First-principles data

crystal, system, method, remark, result
bare monoclinic HfO2(001), "O atom (bonded to Mo, and to Hf of the surface) of intact adsorbed MoO2Cl2, coverage 0.95 per nm²", PBEsol ΔSCF on r2SCAN+rVV10 geometries, "its lab check passed, but had no case like this; the surface is metastable, as it has a lower form; partly dissociated, with a bond stretched by over 18%; at best metastable, as a reacted form is lower; a bond of the surface opens", "core-level O 1s binding energy (from the vacuum level of the adsorbate-free surface, calibrated to one measured line) 536.47 eV; core-level O 1s binding-energy shift (relative to the substrate's own line) 0.29 eV"
amorphous InGaZnO4 with a surface OH density of 6.9 nm⁻², "surface O atom (bonded to Zn and Ga, and to Al of the adsorbate; 0.4 Å below the adsorbate-free surface's top heavy atom) beside intact adsorbed AlMe2(OiPr), areal coverage of 0.86 per square nanometer", HSE06 ΔSCF on r2SCAN+rVV10 geometries, "its lab check passed, but had no case like this; one small patch, and a learned potential made the glass; the surface is metastable, as it has a lower form; a bond of the surface opens", "core-level O 1s binding energy (from the vacuum level of the adsorbate-free surface, calibrated to one measured line) 535.05 eV; core-level O 1s binding-energy shift (relative to the substrate's own line) 0.52 eV"
amorphous SiO2 with 4.1 OH per nm², "surface O atom (bonded to Si, and to Si of the adsorbate; 0.4 Å below the adsorbate-free surface's top heavy atom) beside the adsorbed product of the step O-H* + SiMe3(OMe) → O-SiMe2(OMe)* + CH4, coverage 0.69 per nm²", r2SCAN ΔSCF on r2SCAN+rVV10 geometries, "its lab check passed, but had no case like this; one small patch, and a learned potential made the glass; the surface is metastable, as it has a lower form; the product may have lower forms", "core-level O 1s binding energy (from the vacuum level of the adsorbate-free surface, calibrated to one measured line) 537.83 eV; core-level O 1s binding-energy shift (relative to the substrate's own line) -0.37 eV; initial-state part of the O 1s shift (relative to the substrate's own line) -0.39 eV; final-state (screening) part of the O 1s shift (relative to the substrate's own line) 0.02 eV"
bare α-Al2O3 (0001) substrate, "surface O atom (bonded to 5 Al; 2.1 Å below the adsorbate-free surface's top heavy atom) beside reacted trisilylamine (split into H8NSi3 (on Al and O) and H (on Al)), areal coverage of 0.73 per square nanometer", r2SCAN ΔSCF on r2SCAN+rVV10 geometries, "its lab check passed, but had no case like this; other products may be lower", "core-level O 1s binding energy (from the vacuum level of the adsorbate-free surface, calibrated to one measured line) 535.85 eV; core-level O 1s binding-energy shift (relative to the substrate's own line) 0.51 eV; initial-state part of the O 1s shift (relative to the substrate's own line) 0.60 eV; final-state (screening) part of the O 1s shift (relative to the substrate's own line) -0.09 eV"
Ir(111) surface with a 1/4 ML (2×2) oxygen overlayer in fcc hollow sites, "O atom (in C6H15O3Si; bonded to C and Si, and to Ir of the surface) of reacted Si(OEt)4 (split into C6H15O3Si (on Ir and O) and C2H5O (on Ir)), areal coverage of 0.98 per square nanometer", r2SCAN ΔSCF on r2SCAN+rVV10 geometries, "its lab check passed, but had no case like this; other products may be lower", "core-level O 1s binding energy (from the Fermi level, calibrated to one measured line) 531.84 eV"
bare Ru(0001) surface, "O atom (in CO; bonded to C) of reacted COS (split into CO (on Ru) and S (on Ru)), areal coverage of 0.99 per square nanometer", r2SCAN ΔSCF on r2SCAN+rVV10 geometries, "its lab check passed, but had no case like this; other products may be lower", "core-level O 1s binding energy (from the Fermi level, calibrated to one measured line) 531.72 eV"
bare Si(100) p(2×2) surface with tilted dimers, "O atom (bonded to S, and to Si of the surface) of intact adsorbed SOCl2, areal coverage of 0.85 per square nanometer", HSE06 ΔSCF on r2SCAN+rVV10 geometries, "its lab check passed, but had no case like this; at best metastable, as a reacted form is lower; a bond of the surface opens; less sure, as electrons probably drifted into a level that the hole pulls down", "core-level O 1s binding energy (from the vacuum level of the adsorbate-free surface, calibrated to one measured line) 537.27 eV"
adsorbate-free hexagonal La2O3(0001), "surface O atom (bonded to H and 3 La; 0.4 Å above the adsorbate-free surface's top heavy atom) beside reacted acetic acid (split into C2H3O2 (on La) and H (on O)), areal coverage of 0.83 per square nanometer", r2SCAN ΔSCF on r2SCAN+rVV10 geometries, "its lab check passed, but had no case like this; other products may be lower; a little less sure, as it converged slowly", "core-level O 1s binding energy (from the vacuum level of the adsorbate-free surface, calibrated to one measured line) 535.97 eV"
"CoSi2(111) (bare, Si-Co-Si termination)", "O atom (in OS; bonded to S, and to Si of the surface) of reacted SOCl2 (split into OS (on Co and Si) and 2 × Cl (on Co and Si)), areal coverage of 0.91 per square nanometer", RPBE ΔSCF on r2SCAN+rVV10 geometries, "its lab check passed, but had no case like this; other products may be lower", "core-level O 1s binding energy (from the Fermi level, calibrated to one measured line) 530.82 eV"
"O-terminated TiN(111) (1 ML of O on the sites of the next N layer, with H on one third of the O atoms)", "surface O atom (bonded to 3 Ti; accepting an H bond from N; 0.1 Å below the adsorbate-free surface's top heavy atom) beside reacted trimethyl(pyrrolidino)silane (turned into C7H18NSi (with H from the slab, with no bond to the surface)), areal coverage of 1.08 per square nanometer", RPBE ΔSCF on r2SCAN+rVV10 geometries, "its lab check passed, but had no case like this; an idealized termination; other products may be lower; the hole is probably overscreened in this small cell", "core-level O 1s binding energy (from the Fermi level, calibrated to one measured line) 530.32 eV"
"hydroxylated β-Ga2O3(010), with 5.8 terminal OH and 5.8 bridging OH per nm²", "surface O atom (bonded to Ga, and to Si of the adsorbate; accepting 2 H bonds from O; 0.5 Å below the adsorbate-free surface's top heavy atom) beside the adsorbed product of the step O-H* + SiMe3(NMe2) → O-SiMe3* + HNMe2, coverage 0.73 per nm²", HSE06 ΔSCF on r2SCAN+rVV10 geometries, "its lab check passed, but had no case like this; the product may have lower forms", "core-level O 1s binding energy (from the vacuum level of the adsorbate-free surface, calibrated to one measured line) 535.68 eV; core-level O 1s binding-energy shift (relative to the substrate's own line) -0.08 eV"
bare monoclinic-phase ZrO2 (-111) substrate, "surface O atom (bonded to 2 Zr, and to Si of the adsorbate; 0.1 Å above the adsorbate-free surface's top heavy atom) beside reacted SiH4 (split into SiH3 (on O) and H (on Zr)), areal coverage of 0.75 per square nanometer", r2SCAN ΔSCF on r2SCAN+rVV10 geometries, "its lab check passed, but had no case like this; other products may be lower", "core-level O 1s binding energy (from the vacuum level of the adsorbate-free surface, calibrated to one measured line) 535.67 eV; core-level O 1s binding-energy shift (relative to the substrate's own line) 0.52 eV; initial-state part of the O 1s shift (relative to the substrate's own line) -0.21 eV; final-state (screening) part of the O 1s shift (relative to the substrate's own line) 0.73 eV"